Calculated properties

Within r2SCAN with semicore states, a Zn atom (bonded to 4 O at 1.93 to 2.14 Å) in amorphous Ga-Zn oxide (Ga:Zn = 1:5) (defect-free, quenched sample 5) (remark: such values missed their lab check; a learned potential made the glass) is found to have a zinc-67 quadrupolar coupling C_Q of 22.6 MHz.
Within DFT (r2SCAN), brittle cleavage parallel to the (111) crystallographic plane of gallium monophosphide (F$\bar{4}$3m, no. 216) (cleaved between atomic layers 2.36 Å apart, one surface Ga-terminated and the other P-terminated) (remark: on a k-mesh that may miss the band edges) is found to have a calculated E$_{g}$ (rigid opening δ = 0.15 Å) of 1.86 eV, a calculated E$_{g}$ (rigid opening δ = 0.3 Å) of 1.68 eV, a calculated E$_{g}$ (rigid opening δ = 0.45 Å) of 1.43 eV, a calculated E$_{g}$ (rigid opening δ = 0.6 Å) of 1.15 eV, a calculated E$_{g}$ (rigid opening δ = 0.8 Å) of 0.80 eV and a calculated E$_{g}$ (rigid opening δ = 1.05 Å) of 0.41 eV.
An F atom (in F2S, which has no bond to the surface; bonded to S; one of 2 alike) of reacted SF4 (split into F2S (with no bond to the surface) and 2 × F (on Si)) on Cl-covered Si(100)-p(2×1) with all dimers doubly occupied (one Cl per dimer Si) (surface coverage 0.85 nm⁻²) was studied in PBEsol ΔSCF on r2SCAN+rVV10 geometries (remark: not checked against measurements; other products may be lower; less sure, as electrons probably drifted into a level that the hole pulls down), where its F 1s core-electron binding-energy shift relative to molecular SF$_{4}$ in the gas phase, F bound to S, mean over 4 atoms equals -1.98 eV.
The band of the N-H stretch of NH bonded to Al and Hf (one mode per cell) at the reacting site after the step N-H* + N-Hf(NH2)3* → (N)2Hf(NH2)2* + NH3 (earlier: HfCl4 binds at N-H and loses Cl as HCl, then NH3 replaces the grafted group's Cl with NH2, releasing HCl (three times)) on (10$\bar{1}$0) surface of AlN with one NH$_{2}$ group bonded to each outermost aluminum and one hydrogen atom to each outermost nitrogen (computational cell 0.9 nm² in area) was studied in r2SCAN+rVV10 (remark: not checked against measurements; the product may have lower forms), where its out-of-plane IR intensity per cell equals 0.2 km/mol.
a single Pd adatom on 1L-MoTe$_{2}$ was studied in transition-state theory on PBEsol with r2SCAN+rVV10's prefactor (remark: the same calculation in r2SCAN+rVV10 missed its lab check on barriers), where its hop frequency per pathway in the easiest direction at 25 °C equals 6700 s⁻¹, its hop frequency per pathway in the easiest direction at 100 °C equals 400000 s⁻¹, its hop frequency per pathway in the easiest direction at 250 °C equals 4.3e+07 s⁻¹ and its hop frequency per pathway in the easiest direction at 400 °C equals 5.8e+08 s⁻¹.
the aqueous-phase hydrolysis of the In-Sb linkage by water in the In(OH)$_{2}$(H$_{2}$O)-SbH$_{2}$ cluster representing InSb (hydrolysis in pure water, 3 additional explicit water molecules) was studied in B3LYP-D4/C-PCM (remark: this method missed its lab check; B3LYP-D4 and ωB97M-V disagree, so the saddle may be misplaced; the metal has fewer neighbors than in many solids, so may react far more easily than its film; the metal may hold too few waters; ωB97M-V's barriers on metals are below measured ones), where its ΔG(lower → upper point) at T = 25 °C using the barrier-determining pair from ωB97M-V equals 148.9 kJ mol⁻¹.
Within DFT (r2SCAN), (Ba,Ta)-codoped HfO$_{2}$ in the non-polar Pbcn phase, with Ba on 6.25% and Ta on 12.5% of cation sites (unstressed, disorder represented by a single Hf$_{26}$Ta$_{4}$Ba$_{2}$O$_{64}$ quasirandom cell) (remark: not checked against measurements) is found to have a calculated energy band gap (counting any defect levels) of 4.1 eV.
A Cu-for-Zr substitution in monoclinic zirconium oxide (μ$_{tot}$(q = 0) = 1 μB, μ$_{tot}$(q = -1) = 0 μB) was studied in DFT (r2SCAN) (remark: the spin is unsure; such barriers missed their lab check, and real ones can be far lower), where its classical electron trapping barrier from configuration-coordinate potential energy curves, defect charge 0 before capture equals 1.96 eV.
An O atom (bonded to 2 In, 1 Ga and 1 Zn at 1.98 to 2.25 Å) in a-InGaZnO (In:Ga:Zn = 2:1:3) (pristine structure from quench run 5) was studied in r2SCAN with semicore states (remark: such values missed their lab check; a learned potential made the glass), where its ¹⁷O C_Q equals -2.14 MHz.
Within B3LYP-D4/C-PCM, the first transition state in the aqueous cleavage of the Si-O bond of Si(NH2)3-OSiH3 (a cluster model of silicon oxynitride) by H2PO4⁻ (3 further explicit waters, etchant at 1 mol/L, associative path; at this point: Si-O forms and H transfer) is found to have a Si–O distance to the leaving group of 1.657 Å, an abs(ν$_{imag}$) of 98 cm^-1, an internuclear distance of the nascent Si–O bond of 2.361 Å and a ∠(incoming group···central atom–leaving group) of 175 deg.
Intact adsorbed SiMe3(NHSiMe3) on am-HfO$_{2}$ with a surface OH concentration of 6.7 per nm² (surface coverage 0.84 nm⁻²) was studied in r2SCAN on r2SCAN+rVV10 geometries (remark: one small patch, and a learned potential made the glass), where its ΔE$_{vac}$ relative to the adsorbate-free surface equals -0.17 eV.
A Sn-for-Ga substitution paired with a Ga vacancy defect in gallium monoarsenide (μ$_{tot}$(q = -1) = 1 μB, μ$_{tot}$(q = -2) = 0 μB) was studied in hybrid DFT (HSE06) (remark: such energies were too low in their lab check), where its vertical emission energy for radiative electron capture at charge state -1 equals 0.62 eV and its vertical valence-band-to-defect transition energy, initial charge -1 equals 0.72 eV.
A Fe-for-Ti substitution in rutile titanium(IV) oxide (P4$_{2}$/mnm, no. 136) (μ$_{tot}$(q = +1) = 3 μB, μ$_{tot}$(q = 0) = 4 μB) was studied in DFT (r2SCAN) (remark: one charge is never the lowest (negative U); the spin is unsure; depends on the cell's size; the host also self-traps holes; such barriers missed their lab check, and real ones can be far lower), where its classical hole capture barrier at charge 0 from the configuration coordinate diagram equals 0.07 eV.
A Hf vacancy defect in ordered Hf$_{0.5}$Zr$_{0.5}$O$_{2}$ (Pc, no. 7) (μ$_{tot}$(q = -3) = 1 μB, μ$_{tot}$(q = -4) = 0 μB) was studied in DD-r2SCAN (remark: one charge is never the lowest (negative U); the carrier changes its orbital on the way; the host also self-traps holes; such barriers missed their lab check, and real ones can be far lower), where its activation barrier for capture of a hole at charge -4, Marcus model equals 0.04 eV.
Within DFT (r2SCAN), an O atom (of a hydroxyl; neighbours Ga at 1.88 Å (which has 4 O), Ga at 2.04 Å (3 O); H at 0.972 Å; 0.97 Å from the defect) at interstitial H (charge -1; as a hydroxyl; nearest metals Ga at 2.4 Å, Ga at 2.5 Å, In at 3.1 Å, Ga at 3.3 Å and Ga at 3.3 Å) in amorphous In-Ga-Zn oxide (In:Ga:Zn = 1:2:1) (remark: such values missed their lab check; a learned potential made the glass; metals trap two of the electrons, and in HSE06 such forms are almost never as stable as charge +1; includes a lasting rearrangement of the glass) is found to have a ¹⁷O C_Q of -6.14 MHz and an EFG tensor asymmetry of 0.84.
Within DFT (r2SCAN), a Ga-for-In substitution paired with a Hf-for-In substitution in c-indium sesquioxide (charge state +1, on the In site with 6 O neighbors at 2.18 Å and the In site with 6 O neighbors at 2.13–2.23 Å) (remark: such values missed their lab check) is found to have an initial-state chemical shift of the oxygen 1s binding energy for one atom 0.8 Å from the centre of the defect, referenced to the perfect lattice of 0.34 eV, an initial-state O 1s core-level binding energy shift relative to pristine bulk for an atom 2.5 Å from the defect center (3rd highest value among 3 inequivalent site types at that distance) of 0.26 eV, an initial-state ΔE$_{B}$(O 1s) w.r.t. perfect crystal (one atom at r = 2.5 Å from defect center, 2nd highest value of 3 site types at this r) of 0.40 eV, an oxygen 1s initial-state core-level shift (CLS) in binding energy with respect to the pristine crystal, for the one atom with the highest value among 3 inequivalent types 2.5 Å from the center of the defect of 0.50 eV, an initial-state chemical shift of the oxygen 1s binding energy for one atom 2.6 Å from the centre of the defect, referenced to the perfect lattice of 0.24 eV and an initial-state chemical shift of the oxygen 1s binding energy for one atom 2.9 Å from the centre of the defect, referenced to the perfect lattice of 0.30 eV.
An Al-for-Ge substitution paired with a F-for-O substitution in alpha-quartz germanium oxide (P3$_{1}$21, no. 152) (charge 0, atom: F with 1 Ge at 1.82 Å and 1 Al at 1.87 Å, part of the defect) was studied in DFT (r2SCAN), where its ground-state Bader charge of F equals -0.80 e.
Hf-site In near the a-HfO$_{2}$/a-InGa$_{3}$Zn$_{2}$O$_{8}$ interface (interface 2, depth 1.4 Å into a-HfO$_{2}$, 6 oxygen neighbors) was studied in TASK (remark: one site in one model; shallow levels aren't counted), where its most stable defect charge state with the Fermi energy at the amorphous InGa$_{3}$Zn$_{2}$O$_{8}$ valence-band edge equals 1 e and its stable charge state at the CBM of amorphous InGa$_{3}$Zn$_{2}$O$_{8}$ equals -1 e.
Within r2SCAN+rVV10, a surface Si atom (bonded to 3 N, and to Cl of the adsorbate; 0.1 Å above the adsorbate-free surface's top heavy atom) beside intact adsorbed HCl on bare β-Si3N4(10-10) (coverage 0.76 per nm²) (remark: at best metastable, as a reacted form is lower) is found to have a length of the shortest silicon–nitrogen bond of 1.65 Å, a max. Si-N bond distance of 1.67 Å and a surface–adsorbate Si–Cl bond length of 2.48 Å.
Within DFT (r2SCAN), a Ga atom (neighbours O at 1.84, 1.85 and 1.87 Å; H at 1.64 Å; nearest metal Zn at 2.98 Å; 1.64 Å from the defect) at an O vacancy holding one H (charge +1; as H on metal; the missing O was bonded to 1 In, 1 Ga and 2 Zn; nearest metals Ga at 1.8 Å, Zn at 2.0 Å, In at 2.5 Å, Zn at 2.6 Å and Ga at 3.2 Å) in amorphous In-Ga-Zn oxide (In:Ga:Zn = 1:1:4) (remark: such values missed their lab check; a learned potential made the glass; the sign means little, as η is near 1) is found to have a nuclear quadrupole coupling constant C_Q of ⁷¹Ga of -5.8 MHz and an EFG tensor asymmetry of 0.92.
Within DFT (r2SCAN), an O atom (bonded to 1 In and 2 Ga; 3.45 Å from the defect) at interstitial H (charge +1; as a hydroxyl; nearest metals Ga at 2.4 Å, Ga at 2.5 Å, In at 2.6 Å, In at 2.6 Å and In at 2.7 Å) in amorphous In-Ga oxide (In:Ga = 1:1) (remark: such values missed their lab check; a learned potential made the glass) is found to have a ¹⁷O C_Q of 5.89 MHz and an EFG tensor asymmetry of 0.19.
Within HISS, interstitial H in the near-interface region of the Al$_{2}$O$_{3}$/In$_{0.5}$Ga$_{0.5}$As(110) system (0.2 Å into the amorphous Al2O3 from interface 2, the lower (110) face of In0.5Ga0.5As against Al2O3, bonded to 1 As at charge +1, bonded to 1 Al + 1 Ga at charge -1) (remark: one site in one model; shallow levels aren't counted; includes a wider rearrangement of the stack) is found to have a stable charge state at the VBM of In$_{0.5}$Ga$_{0.5}$As of 1 e and a charge state with the lowest formation energy for E$_{F}$ at the CBM of In$_{0.5}$Ga$_{0.5}$As of -1 e.
Within DFT (r2SCAN), an O atom (bonded to 1 In, 1 Ga and 2 Zn; 2.81 Å from the defect) at an O vacancy (charge 0; the missing O was bonded to 1 In and 2 Zn; nearest metals Zn at 1.6 Å, Zn at 1.6 Å, In at 2.1 Å, Zn at 2.8 Å and In at 3.0 Å) in a-InGaZnO (In:Ga:Zn = 1:1:2) (remark: such values missed their lab check; a learned potential made the glass; the sign means little, as η is near 1) is found to have a ¹⁷O C_Q of -3.45 MHz and an EFG tensor asymmetry of 0.91.
Within r2SCAN-D4//ωB97X-D3(BJ), the post-abstraction complex for HfF$_{4}$ + SiCl$_{3}$ → HfF$_{3}$ + SiCl$_{3}$F (gas phase) (2S+1 = 2) (remark: not checked against measurements; strong spin-orbit coupling is left out) is found to have a H(298 K) − ΣH(free reactants, 298 K) of -30.7 kJ mol⁻¹.